Computed values

Calculations on BrOsTh [#129] with r2SCAN+rVV10 yield a net magnetization of 0.00 μB/atom.

With r2SCAN+D4, we obtain for RhTe4Ti2 [#164] a net magnetization of 0.08 μB/atom.

With r2SCAN, we obtain for Pb2GaTaO6 [Fm-3m] a net magnetization of 0.00 μB/atom.

Calculations on F7K2W [#4] with r2SCAN+U (remark: the magnetic order is undecided) yield a net magnetization of 0.10 μB/atom.

With PBE, we obtain for Sc3Y [#194] a net magnetization of 0.00 μB/atom.

With r2SCAN, we obtain for AlB2-type beryllium diboride a net magnetization of 0.00 μB/atom.

Calculations on rubidium iodide [#140] with PBE yield a net magnetization of 0.00 μB/atom.

Calculations on Bi3I4Sb [#8] with r2SCAN+rVV10 yield a net magnetization of 0.00 μB/atom.